Simulation summary

[r²SCAN] SrTe, (001) film, approximately 13 Å thick: electron affinity = 2.5 eV
[r²SCAN] Mg2ZnO3 (space group P2/m), neutral O vacancy (site 4 of 4), 48-atom cell: average outward movement of the atoms coordinating the defect site = -0.035 Å, maximum change in position of a host atom = 0.252 Å
[PBEsol] Al2Cu, (101) film, ~8 Å thick, outermost Cu replaced by Rh: mean density of states in a window of roughly ±0.2 eV centred on EF = 0.442 states/eV per atom
[PBE] NaO (space group P-62m), neutral Na vacancy (site 1 of 2), 36-atom cell: theoretical widest band gap in the vicinity of the Fermi level = 1.777 eV, theoretical occupied-unoccupied gap = 0.000 eV